Simulation summary

gaseous Hf(NMe2)3(OEt)⁺, doublet, cation of: tris(dimethylamido)(ethoxo)hafnium / ωB97X-D3(BJ) / largest N–Hf–O bond angle 117 °
SiH* + * → H* + Si* on Mo(110), with * a surface site / rev-vdW-DF2 / silicon-hydrogen distance in the activated complex (bond being broken) 2.07 Å / ν$_{imag}$ of the transition state (magnitude, slab frozen) 473 cm⁻¹ / net atomic Bader charges summed over the adsorbate in the transition state -0.45 e / change in forward activation energy on including zero-point energy -0.07 eV
an isolated pair of neutral P and W atoms, lowest electronic state found, head-on collision, by centre-of-mass energy / scalar-relativistic Hartree-Fock (remark: not checked against measurements; lacks spin-orbit coupling, which matters here) / distance of closest approach r$_0$ at E = 1 eV 1.865 Å / distance of closest approach r$_0$ at E = 3 eV 1.773 Å / distance of closest approach r$_0$ at E = 10 eV 1.571 Å / distance of closest approach r$_0$ at E = 30 eV 1.338 Å / distance of closest approach r$_0$ at E = 100 eV 1.056 Å / distance of closest approach r$_0$ at E = 300 eV 0.811 Å
an isolated pair of neutral Li and Cu atoms, lowest electronic state found, relative to the separate atoms / scalar-relativistic MP2 (remark: not checked against measurements) / interaction energy at a separation of 0.07 Å 10676.9 eV / interaction energy at a separation of 0.1 Å 6259.7 eV / interaction energy at a separation of 0.125 Å 4376.2 eV / interaction energy at a separation of 0.15 Å 3200.4 eV / interaction energy at a separation of 0.2 Å 1842.3 eV / interaction energy at a separation of 0.25 Å 1129.4 eV
one Au atom on a substrate-free 1T-ZrS$_2$ single layer with an isolated S vacancy in the upper atomic plane of S / RPBE on r2SCAN+rVV10 geometries (remark: not checked against measurements) / E$_a$ for penetration of the sheet from above, from the landing site 2.91 eV / ΔE‡ for upward passage through the sheet, relative to the landing site on the lower face 0.60 eV
gas-phase dissociation Ru(dmbd)(CO)2⁺ → Ru(CO)2 + dmbd⁺, dmbd: 2,3-dimethylbutadiene / ωB97M-V//ωB97X-D3(BJ) (remark: not checked against measurements) / dissociation energy at 0 K 4.41 eV
SiC in P6$_3$mc, PKA on the Si sublattice, 4H polytype, on one of the polytype's inequivalent sites, bonded to 4 C, 192-atom cell at 0 K, kicked along [-0.2 -0.8 1 0.35], 54° from pointing at a bonded neighbour, on a line that passes 0.7 Å from the Si atom 4.3 Å ahead, one trajectory after a recoil of 67.5 eV / PBEsol on r2SCAN geometries (remark: not checked against measurements) / stored defect energy after relaxation 15.90 eV
one Sb atom on unsupported monolayer 1H-MoS$_2$ with a 21.8° tilt boundary of pentagon-heptagon pairs, Mo-Mo bonded / RPBE on r2SCAN+rVV10 geometries (remark: the same calculation in r2SCAN+rVV10 missed its lab check) / E$_{bind}$ at the most favourable binding site, free-atom reference, positive when bound 1.16 eV / energy of the most strongly bound site measured from the adatom state on the pristine sheet -1.36 eV
gas-phase dissociative ionization e⁻ + V(O)Me3 → V(O)Me2⁺ + CH3 + 2 e⁻ / B2GP-PLYP-D3(BJ)//ωB97X-D3(BJ) (remark: not checked against measurements) / reaction threshold energy from thermochemistry at 0 K 10.42 eV
shorted metal-ferroelectric-metal structure of Pca2_1 HfO$_2$(001) with C-terminated TaC(111) as top and bottom electrodes, 8 cation planes thick, rock-salt TaC strained to fit the film, single domain, polarization counted from cubic fluorite / TASK on r2SCAN+rVV10 geometries (remark: the same calculation in r2SCAN+rVV10 missed its lab check; an electrode reconstructed; an interface reacted; includes any change in the interface's bonding) / Δφ$_{Bn}$ on switching P from pointing toward the electrode to pointing away from it -0.52 eV
H$_3$PO$_4$ + SiF$_2$(OH)(OSiF$_3$) = SiF$_3$(OP(O)(OH)$_2$) + SiF$_2$(OH)$_2$ (aqueous, forward reaction), undissociated molecules at 1 mol/L in pure water, no explicit solvent / PBE0-D3(BJ)/SMD//B3LYP-D4 (remark: checked against only a few measurements) / Gibbs free energy of reaction at 25 °C 13.6 kJ/mol
Ti4P3 in I-43d / rev-vdW-DF2 (remark: not checked against measurements) / harmonic formation enthalpy at 298 K relative to solid Ti and black P -1.206 eV per atom